Simulation summary

| crystal | system | functional | remark | result |
|---|---|---|---|---|
| substitutional N on the Si site at the TiSi(001)/Si(111) interface | 1.95×10¹⁴ per cm² | r²SCAN | another sort of site lies lower; a lone dopant may differ; an idealized interface; this method failed its lab check | n-type Schottky barrier height 0.11 eV; Schottky barrier height for holes 0.66 eV |
| P4/mmm FePt(001) on P-3m1 HfSe2(0001) | - | r²SCAN+rVV10 with HSE06 band edges | this method failed a lab check: a barrier's change between two metals on one substrate | Schottky barrier height for electrons 0.15 eV; Schottky barrier height for holes 0.85 eV |
| Cu(001)/GaPO4(01−12) | - | r²SCAN+rVV10 with HSE06 band edges | - | Schottky barrier height for electrons 1.55 eV |
| Fm-3m ScAs(100) on top of F-43m TmNiSb(100) | - | r²SCAN+rVV10 with HSE06 band edges | this method failed a lab check: a barrier's change between two metals on one substrate; 4f levels left out | Schottky barrier height for electrons 0.31 eV; Schottky barrier height for holes 0.08 eV |
| film of Ta2Si on Si(100), with interfacial P | - | r²SCAN with HSE06 band edges | this method failed its lab check | Schottky barrier height for electrons 0.31 eV; Schottky barrier height for holes 0.81 eV |
| P63/mmc RhTe(10-10) on top of Pnma SrGd2O4(001) | - | r²SCAN+rVV10 with HSE06 band edges | this method failed a lab check: a barrier's change between two metals on one substrate; 4f levels left out | Schottky barrier height for electrons 2.57 eV; Schottky barrier height for holes 2.52 eV |
| TaN on SiGe(001) | - | r²SCAN with HSE06 band edges | this method failed its lab check | Schottky barrier height for electrons 0.98 eV; Schottky barrier height for holes 0.06 eV |
| film of Sc5Sn3 on AlAs(110) | - | r²SCAN with HSE06 band edges | this method failed its lab check | Schottky barrier height for electrons 0.31 eV; Schottky barrier height for holes 1.68 eV |
| Fm-3m NbN(100) on I-42m Cu2CdGeTe4(001) | - | r²SCAN+rVV10 with HSE06 band edges | this method failed a lab check: a barrier's change between two metals on one substrate | Schottky barrier height for electrons 0.03 eV; Schottky barrier height for holes 0.50 eV |
| film of PtSb on N-terminated diamond(110) | - | r²SCAN with HSE06 band edges | this method failed its lab check | Schottky barrier height for electrons 1.80 eV; Schottky barrier height for holes 3.50 eV |
| monolayer WSSe (S side down) on Pt(100) | - | r²SCAN+rVV10 with HSE06 band edges | this method failed a lab check: a barrier's change between two contacts, against spectra | Schottky barrier height for electrons 0.889 eV; Schottky barrier height for holes 1.041 eV |
| film of ScRh3 on CdZnTe2(001) | - | r²SCAN with HSE06 band edges | this method failed its lab check | Schottky barrier height for electrons 0.48 eV; Schottky barrier height for holes 0.99 eV |
| In(101)/LiYF4(112) | - | r²SCAN+rVV10 with HSE06 band edges | - | Schottky barrier height for electrons 3.53 eV |
| Pb(111)/Sc2Si2O7(110) | - | r²SCAN+rVV10 with HSE06 band edges | - | Schottky barrier height for electrons 1.78 eV |
| film of RuO2 on InGaAs2(001) | - | r²SCAN with HSE06 band edges | this method failed a lab check: a barrier's change between two contacts on one III–V crystal; this method failed a lab check: a barrier's change between two nitrides or other such compounds on Si or Ge | Schottky barrier height for electrons 0.20 eV; Schottky barrier height for holes 0.32 eV |
| Pnma Co2Si(101) on F-43m BAs(110) | - | r²SCAN+rVV10 with HSE06 band edges | this method failed a lab check: a barrier's change between two metals on one substrate | Schottky barrier height for electrons 1.22 eV; Schottky barrier height for holes 0.54 eV |
| Fm-3m LaMg3(100) on I4/mcm SrS2(001) | - | r²SCAN+rVV10 with HSE06 band edges | this method failed a lab check: a barrier's change between two metals on one substrate | Schottky barrier height for electrons 0.50 eV; Schottky barrier height for holes 1.88 eV |
| TiN(001)/Pb-ended PbTiO3(100) | - | r²SCAN+rVV10 with HSE06 band edges | - | Schottky barrier height for electrons 0.45 eV |
| Fm-3m PtSn2(110) on top of P-4m2 HgCdTe2(100) [zincblende (110)] | - | r²SCAN+rVV10 with HSE06 band edges | this method failed a lab check: a barrier's change between two metals on one substrate | Schottky barrier height for electrons -0.09 eV; Schottky barrier height for holes 0.52 eV |
| C2/m NbAs2(10-1) on top of Pbcn CaB2O4(101) | - | r²SCAN+rVV10 with HSE06 band edges | this method failed a lab check: a barrier's change between two metals on one substrate | Schottky barrier height for electrons 3.11 eV; Schottky barrier height for holes 4.11 eV |
| Fd-3m LaRh2(100) on top of I4/mcm AgAuF4(100) | - | r²SCAN+rVV10 with HSE06 band edges | this method failed a lab check: a barrier's change between two metals on one substrate | Schottky barrier height for electrons 1.43 eV; Schottky barrier height for holes 0.87 eV |
| P in place of Si at the interface of PtSi(110) on Si(111) | 1.3×10¹⁴ per cm² | HSE | an idealized interface; the same calculation in r2SCAN failed its lab check | n-type Schottky barrier height 0.11 eV; Schottky barrier height for holes 1.04 eV |
| Zr2Rh on 3C-SiC(110) | - | r²SCAN with HSE06 band edges | this method failed its lab check | Schottky barrier height for electrons 0.60 eV; Schottky barrier height for holes 1.62 eV |
| film of TaPt3 on AlGaN2(000-1) | - | r²SCAN with HSE06 band edges | this method failed its lab check | Schottky barrier height for electrons 2.24 eV; Schottky barrier height for holes 1.94 eV |
| film of MoIr3 on 4H-SiC(0001) | - | r²SCAN with HSE06 band edges | this method failed its lab check | Schottky barrier height for electrons 2.27 eV; Schottky barrier height for holes 0.86 eV |
| P4/mmm MnIr(110) on Pm-3m KMgH3(110) | - | r²SCAN+rVV10 with HSE06 band edges | this method failed a lab check: a barrier's change between two metals on one substrate | Schottky barrier height for electrons 0.94 eV; Schottky barrier height for holes 2.68 eV |
| W substituting for Ni at the NiSi0.5Ge0.5(10-1)/Si0.5Ge0.5(111) interface | 1.88×10¹⁴ per cm² | HSE | a nearly equal site gives another shift; an idealized interface; the same calculation in r2SCAN failed its lab check | n-type Schottky barrier height 0.55 eV; Schottky barrier height for holes 0.37 eV |
| film of PdPb2 on Si(110) | - | r²SCAN with HSE06 band edges | this method failed its lab check | Schottky barrier height for electrons 0.66 eV; Schottky barrier height for holes 0.46 eV |
| Si0.7Hf0.3O1.22N0.52 in contact with Si | - | r²SCAN with hybrid band edges | a learned potential made the glass; this method failed its lab check | ΔEc (Si0.7Hf0.3O1.22N0.52 relative to Si) 1.901 eV; ΔEv (barrier for holes) 3.204 eV |
| film of VPt2 on GaN(0001) | - | r²SCAN with HSE06 band edges | this method failed its lab check | Schottky barrier height for electrons 1.36 eV; Schottky barrier height for holes 1.79 eV |
| C2/m Ta2Te3(20-1) on P-3m1 Pr2O2Se(0001) | - | r²SCAN+rVV10 with HSE06 band edges | this method failed a lab check: a barrier's change between two metals on one substrate; 4f levels left out | Schottky barrier height for electrons 2.78 eV; Schottky barrier height for holes 0.22 eV |
| PdBi2 contact to ML phosphorene | - | r²SCAN+rVV10 with HSE06 band edges | this method failed a lab check: a barrier's change between two contacts, against spectra | Schottky barrier height for electrons 0.336 eV; Schottky barrier height for holes 1.181 eV |